DFT-LDA run on ordered Zr₀.₅Ti₀.₅I₄ (space group C2) finished: computed lowest direct bandgap = 1.000 eV